Computed values

When C_N (next to 3 Ge and 1 Sn) in orthorhombic SnGe2N4 (Imma) (doped with 6.25% carbon) is calculated with HSE06+D3(BJ), the theoretical widest gap in the density of states around E_F is 0.943 eV, the theoretical highest occupied to lowest unoccupied eigenvalue gap is 0.000 eV, the total spin moment m_s of the cell is 1 μB and the maximum spin magnetic moment on a single atom is 0.308 μB.